Calculated properties

crystal & symmetry & theory & mean electron mass [electron masses] \\
\hline
orthorhombic Sm2US5 & Pnma, #62 & DFT-r2SCAN & 0.88 \\
orthorhombic Ag2CrF5 & Immm, #71 & r²SCAN+U & 0.64 \\
Ag2PbCl4 & C2/m & r²SCAN+rVV10 & 0.86 \\
triclinic Sr2ZrVO6 & P-1, #2 & r²SCAN+U & 1.90 \\
rhombohedral yttrium indium oxide (YInO3) & R-3c, #167 & DFT-r2SCAN & 0.44 \\
triclinic C24H24FeN6O2S2 & P-1, #2 & r²SCAN+rVV10 & 3.70 \\
monoclinic CaCo2Cl6 & C2/m, #12 & r²SCAN+U+rVV10 & 16.00 \\
orthorhombic KSr4(BO3)3 & Ama2, #40 & DFT-r2SCAN & 0.52 \\
orthorhombic YBiGeO5 & Pbca, #61 & DFT-r2SCAN & 0.58 \\
Mn3Fe2Nb(PO4)6 & P1 & r²SCAN+U & 1.40 \\
triclinic SrAsO3 & P1, #1 & DFT-r2SCAN & 1.10 \\
rhombohedral Rb3Ag3P2 & R-3m, #166 & r²SCAN+rVV10 & 0.37 \\
orthorhombic selenium (Se) & P2_12_12_1, #19 & r²SCAN+rVV10 & 1.30 \\
monoclinic Ba6Ge2NF & P2_1/c, #14 & r²SCAN+rVV10 & 0.63 \\
monoclinic Cs2ReI4Br2 & C2/m, #12 & r²SCAN+rVV10 & 7.20 \\
trigonal Nb3SI3Br4 & P3m1, #156 & r²SCAN+rVV10 & 2.50 \\